Computed values

| compound | space group | system | functional | remark | result |
|---|---|---|---|---|---|
| alpha-alumina | #167 | O interstitial, charge +1, C1 symmetry, local vibrational mode: the only one, mainly a stretch of O-O | r2SCAN | its lab check passed, but had no case like this | harmonic vibrational wavenumber 1106 cm⁻¹; harmonic LVM frequency with the defect's ¹⁶O replaced by ¹⁸O 1076 cm⁻¹; harmonic wavenumber after ¹⁶O → ¹⁸O isotope substitution at an O site 1.36 Å from the defect O atom 1077 cm⁻¹ |
| β-Si3N4(0001) with 6.0 NH2 and 6.0 NH per nm² | - | band of the antisymmetric Si-H stretch of SiH3 bonded to N (one mode per cell) at the reacting site after the step N-H* + SiH3(NiPr2) → N-SiH3* + HNiPr2, 1.5 nm² cell | rev-vdW-DF2 | such values missed their lab check in r2SCAN+rVV10; the product may have lower forms | ω_harm 2091 cm⁻¹ |
| monoclinic zirconia | - | C dopant on an O site, charge +3, at a 3-fold site of O, C1 symmetry, local vibrational mode: the highest of 2 | RPBE at r2SCAN's lattice | its lab check passed, but had no case like this | harmonic vibrational wavenumber 1011 cm⁻¹ |
| H/Si(110) (H-capped everywhere but the reacting site) | - | band of the Si-H stretch of SiH bonded to three Si (2 modes per cell) at the reacting site before the step PH3(g) → PH2* + H* (at two bonded surface atoms (bare Si and bare Si)), 1.3 nm² cell | r2SCAN+rVV10 | - | intensity-weighted average harmonic wavenumber 2141 cm⁻¹; fundamental frequency in the Morse oscillator model 2060 cm⁻¹; harmonic wavenumber ν̃ of the deuterated analogue (D instead of H) 1539 cm⁻¹ |